First-principles data

(110) TaMo3 surface [Fm-3m], 13.4 Å thick by SCAN+rVV10 (remark: doubtful) → density of states within about 0.2 eV of the Fermi energy 0.629 states/eV per atom
Na4CuAgCl6 [Cmmm] by mTASK (remark: doubtful) → hole conductivity effective mass (directional harmonic mean) 3.780 m0
normal spinel magnesium aluminum oxide, substitutional Pt on the Mg site, 1-in-8 replacement by r2SCAN+rVV10 (remark: doubtful: the run may have ended in a false, metastable or unconverged electronic or spin state) → calculated widest DOS gap near the Fermi level EF 2.234 eV, calculated gap between the highest occupied and lowest unoccupied levels 0.000 eV
β-gallia [C2/m], substitutional Ni on the Ga site (6-fold site), doped with 25% nickel by HISS → total spin moment per cell 1 μ_B, maximum atom-resolved spin moment 0.857 μ_B